Computed values

Q: What does r2SCAN give for (10-10) cleavage through a layer of interstitial Li in AlN (aluminum nitride) [P63mc] (B4 structure, planar density of lithium atoms 1.62/nm², equivalent to 1 in 4 primitive cells of the plane, zero net cell charge, atomic layers 1.79 Å apart at the cleavage plane, each half ending in Al and N) (remark: not checked against measurements; may depend on the slab's thickness)?
A: The change in relaxed cleavage energy per lithium atom (energy of segregation from the crystal to the cleaved surface, negative means embrittlement) is -4.82 eV, the relative change in relaxed work of separation with respect to the pure crystal is -25.8 % and the relaxed cleavage energy (sum over both faces) is 3.59 J m-2.